{"compound": "a-SiO2 with a surface OH coverage of 4.1 per nm²", "system": "reaction O-H* + Ru(EtCp)2 → O-Ru(EtCp)* + EtCpH (Ru(EtCp)2 = bis(ethylcyclopentadienyl)ruthenium) at a full inhibitor layer of CF3COOH (bound by CF3COOH + OH* → C2O2F3* + H2O; 3.4 per nm²), simulation cell cross-section 1.45 nm²", "method": "rev-vdW-DF2//r²SCAN+rVV10", "remark": "not checked against measurements; a higher saddle may lie on the way; from a constrained structure, not a true saddle; one patch of a glass that a learned potential made; the slab has a lower form", "transition-state energy (relative to the separated reactants) [eV]": 2.93}